DFT results

HSE06 gives RuKTeO6 (space group P312) (remark: not the ground state) a theoretical band gap of 1.75 eV.
HISS predicts that Al2PdLa2 (space group C2/m) has a theoretical band gap of 0.00 eV.
HSE06 predicts that PdPt5Ge2Si(010) (space group Amm2) (22.8-Å-thick slab) has a theoretical band gap of 0.00 eV.
HSE12 predicts that Al3BNP3 (space group Cm) has a theoretical band gap of 1.20 eV.
r2SCAN gives IrB3(11-20) (space group P63/mmc) (7.3-Å-thick slab) a theoretical band gap of 0.00 eV.
HSEsol gives InSb3Se6(010) (space group P21/m) (8.2-Å-thick slab) a theoretical band gap of 1.62 eV.
HSE06 gives ScSbSe(110) (space group P4/nmm) (8.0-Å-thick slab) a theoretical band gap of 0.00 eV.
LDA gives the (10-11) surface of HgAs2 (space group P-3m1) (13.9 Å film) a theoretical band gap of 0.00 eV.